Calculated properties

r²SCAN predicts that the (11-20) CsClF6 surface (R-3m, #166) (thickness t = 5.7 Å) has an ionization energy of 8.08 eV.
r²SCAN predicts that an atomically thin sheet of Hf3TiS5Se3 (remark: doubtful) has an ionization energy of 6.15 eV.
r²SCAN gives an atomically thin sheet of Sn2S3 (tin sulfide) an ionization energy of 5.91 eV.
HISS gives the (010) surface of CaO2 (C2/c) (3.5 Å film) an ionization energy of 6.93 eV.
vdW-DF-cx predicts that the (11-20) facet of SrMg2As2 (strontium magnesium arsenide) (P-3m1, #164) (thickness t = 17.6 Å) has an ionization energy of 4.05 eV.
r²SCAN predicts that the (1 0 0) facet of KP (potassium phosphide) (P212121, #19) (thickness t = 12.0 Å) has an ionization energy of 2.44 eV.
MS-B86bl gives a film, in (001) orientation, of BiF2Cl (~14 Å thick, indexed on the ordered crystal's axes) an ionization energy of 7.91 eV.
LDA predicts that an atomically thin sheet of SrI2 (strontium iodide) (R-3m, #166) (layer number N = 1) has an ionization energy of 6.98 eV.
rev-vdW-DF2 gives the (110) surface of CdZnS2 (Pmn21) (13.7 Å film) an ionization energy of 5.94 eV.
HSE predicts that the (0 0 1) SrHN surface (Cmcm, #63) (thickness t = 10.8 Å) has an ionization energy of 3.26 eV.
LDA predicts that the (0 1 0) CdGePAs surface (Cc, #9) (thickness t = 16.5 Å) has an ionization energy of 5.34 eV.
HSE gives the (1 0 1) facet of PdSe (palladium selenide) (P42/mmc, #131) (thickness t = 6.3 Å) an ionization energy of 5.63 eV.
LDA gives a sheet of Sn2S3Se (P-1) (1 layer) an ionization energy of 6.69 eV.
HSE predicts that the (1 0 0) facet of Mg2AgGaSe4 (magnesium silver gallium selenide) (I-42m, #121) (thickness t = 14.9 Å) has an ionization energy of 6.49 eV.
r²SCAN predicts that the (1 0 0) facet of Rb2CuAuCl6 (rubidium copper gold chloride) (I4/mmm, #139) (thickness t = 10.5 Å) has an ionization energy of 5.99 eV.
optPBE-vdW gives the (010) surface of Ga4AlP3Sb2 (Cm) (8.1 Å film) an ionization energy of 5.20 eV.
TASK gives the (0 1 0) facet of Ba2Se3 (barium selenide) (P-1, #2) (thickness t = 4.9 Å) an ionization energy of 4.06 eV.
r²SCAN gives the (100) surface of Ga2O3 (Pbcn) (14.7 Å film) an ionization energy of 6.83 eV.
r²SCAN gives the (1 0 0) facet of Fr5AuBr4 (francium gold bromide) (I4/mmm, #139) (thickness t = 7.8 Å) an ionization energy of 4.33 eV.
HSE predicts that an atomically thin sheet of ZnBi2F12 (zinc bismuth fluoride) has an ionization energy of 12.19 eV.
HISS+SOC predicts that the (0 1 0) Cs2TiF4Cl2 surface (C2/m, #12) (thickness t = 13.7 Å) has an ionization energy of 8.73 eV.
TASK gives an atomically thin sheet of GeBi2Se4 (R-3m, #166) (layer number N = 1) an ionization energy of 5.85 eV.
r²SCAN+rVV10 gives an atomically thin sheet of CdAt2 (R-3m, #166) (4-layer slab) an ionization energy of 5.99 eV.
HISS predicts that the (1 0 0) facet of Cd2Hg2ZnSe5 (cadmium mercury zinc selenide) (I-4m2, #119) (thickness t = 8.5 Å) has an ionization energy of 6.24 eV.